Computed values

CuMnSnSe4 (Imma) was studied in PBEsol, where its DOS within ~0.4 eV of E_F equals 0.386 states/eV per atom, its spin polarization near the Fermi level equals -4.18 % and its max. atomic spin moment m_s equals 3.069 μ_B. Within r²SCAN, TaNb4Mo5 (P4/mmm) is found to have a lattice parameter a of 3.218 Å and a lattice parameter c of 16.10 Å. Neutral antisite Sn on the Sr sublattice in Sr2Ni4SnSb3 (P-4m2) (30-site supercell, all Δμ = 0 relative to the elemental phases) was studied in HSE06 (remark: doubtful: it includes the strain energy of another functional's geometry), where its ΔE_f equals 2.6 eV. Within OFR2, a (110)-oriented surface of MgIr4 (I4/m) (film thickness 17.2 Å) is found to have a DOS within ~0.2 eV of E_F of 0.793 states/eV per atom. Re at the Ge position in germanium disulphide (GeS2) (I-42d) (1 of 10 replaced) was studied in PBEsol, where its net spin magnetisation per cell equals 1 μ_B and its max. atomic spin moment m_s equals 0.496 μ_B. A slab model of the (0001) surface of MnIr2Al4 (film thickness ~13 Å, plane indexed on the ordered lattice, In replacing the outermost Al atoms) was studied in PBEsol+DMFT, where its largest persistent d-electron local moment in the paramagnet equals 3.155 μ_B and its largest instantaneous d-shell magnetic moment equals 3.366 μ_B. An isolated sheet of Pt2S3Se (Cm) (1 layer thick) was studied in optB88-vdW, where its calculated lowest direct band-gap energy E_dir equals 1.821 eV. Within r2SCAN+rVV10, a (010)-oriented surface of Sc6NiGa5 (Cmmm) (film thickness 20.8 Å) is found to have a DOS within ~0.2 eV of E_F of 0.623 states/eV per atom. Within r²SCAN, HfNbRh6 (P4/mmm) is found to have a lattice parameter a of 5.505 Å and a lattice parameter c of 3.885 Å. A neutral vacant Si site (site 4 of 12) in GeSi12C3 (P1) (32-atom supercell) was studied in r²SCAN (remark: doubtful: the result may have an error that comes from the set-up or the analysis), where its mean outward relaxation of the nearest neighbours around the defect equals -0.032 Å. Within HSE06, Y3Rh9Sn3Si2 (P-62m) is found to have a DOS within ~0.4 eV of E_F of 0.190 states/eV per atom. Within r²SCAN, Sn3Te (P4/mmm) is found to have a DOS within ~0.2 eV of E_F of 0.408 states/eV per atom. A (11-20)-oriented surface of MgPbS2 (R-3m) (film thickness 3.9 Å) was studied in LDA, where its electron affinity (EA) equals 3.0 eV. KCr5Se8 (C2/m) was studied in M06-SX, where its calculated max. energy gap near E_F equals 0.877 eV, its calculated HOMO-LUMO energy gap ΔE_HL equals 0.877 eV and its max. atomic spin moment m_s equals 3.360 μ_B. Within r²SCAN, WRuNi2 (I-4m2) is found to have a lattice parameter a of 3.698 Å, a lattice parameter c of 7.345 Å, a density of 13.30 g cm⁻³, a mean nearest-neighbour distance of 2.606 Å and a minimum nearest-neighbour distance of 2.606 Å. antiperovskite MgCo3C (Pm-3m) was studied in HSE06, where its DOS within ~0.4 eV of E_F equals 0.495 states/eV per atom, its spin polarization near the Fermi level equals -74.71 % and its max. atomic spin moment m_s equals 1.887 μ_B.